First-principles data

Ge vacancy near the GeO2/Ge(001) interface, 2.1 Å into the Ge from interface 1, at a site bonded to 4 Ge by HISS (remark: one site in one model; shallow levels aren't counted; the defect moves or rebonds away from this site; includes a wider rearrangement of the stack) => stable charge with the Fermi level at the VBM of Ge 0.00 e, stable charge with the Fermi level at the CBM of Ge -2 e
interstitial H in the Al2O3/Ge(001) interface region, 0.0 Å into the amorphous Al2O3 from interface 2, the lower (001) face of Ge against Al2O3, bonded to 1 O at charge +1, bonded to 1 Ge at charge -1 by TASK (remark: one site in one model; shallow levels aren't counted; its depth differs with its charge) => stable charge with the Fermi level at the VBM of Ge 1 e, stable charge with the Fermi level at the CBM of Ge -1 e
a Ge vacancy near the interface of pseudomorphic Ge on Si(001), 8.0 Å into the Ge from interface 1, at a site bonded to 4 Ge by TASK (remark: one site in one model; shallow levels aren't counted) => stable charge with the Fermi level at the VBM of Ge -1 e, stable charge with the Fermi level at the CBM of Ge -2 e